{"formula": "VTaO₄", "sg": "I4̄m2, no. 119", "xc": "r2SCAN", "magnetic moment [μB per atom]": 0.3}
{"formula": "MgPb₂ZnTe₄", "sg": "Cm, no. 8", "xc": "HSE06", "calculated bandgap [eV]": 1.7}
{"formula": "Ti₂MoWC₂", "sg": "P3m1, no. 156", "case": "m/n superlattice, m = 1, n = 1", "xc": "MACE-MPA-0 (machine-learned potential)", "cell volume per atom [Å³ per atom]": 12}
{"formula": "PtPdSe₄", "sg": "P2/m, no. 10", "xc": "AM05", "density of electronic states g(E) within roughly 0.4 eV on either side of the Fermi level [states/eV per atom]": 0.346}
{"formula": "HfSTe", "case": "2D sheet, double layer, interlayer rotation 180°, Te at the Hf top site", "xc": "PBE+D3(BJ)", "cell parameter a [Å]": 3.750, "average distance from each atom to its closest neighbor [Å]": 2.650, "thickness between the outermost atoms [Å]": 9.572, "vertical separation of the two layer centers [Å]": 6.350}
{"formula": "NaAgAu₂O₂", "sg": "Cmme, no. 67", "case": "m/n superlattice, m = 1, n = 1", "xc": "SevenNet-l3i5 (machine-learned potential)", "cell volume per atom [Å³ per atom]": 19}
{"formula": "W₂TiRuIr₄", "sg": "Pmm2, no. 25", "case": "m/n superlattice, m = 1, n = 1", "xc": "PBEsol", "E_f [eV/atom]": -0.4}
{"formula": "Al₂Ga₂P₂AsSb", "sg": "Cm, no. 8", "case": "m/n superlattice, m = 4, n = 4", "xc": "HSE06@PBE", "calculated bandgap [eV]": 1.2}
{"formula": "SnSb", "sg": "P6/mmm, no. 191", "case": "m/n superlattice, m = 1, n = 1", "xc": "r2SCAN", "density of electronic states g(E) within roughly 0.4 eV on either side of the Fermi level [states/eV per atom]": 0.513}
{"formula": "NiBr₂", "case": "2D sheet, parallel bilayer, Br-on-Ni stacking", "xc": "LDA", "electron affinity [eV]": 5.6}
{"formula": "HfV₂TiSi₈", "sg": "Amm2, no. 38", "xc": "SevenNet-l3i5 (machine-learned potential)", "E_f [eV/atom]": -0.5}
{"formula": "LaYSc₂O₆", "sg": "P3̄m1, no. 164", "case": "m/n superlattice, m = 1, n = 1", "xc": "LDA", "calculated bandgap [eV]": 3.1}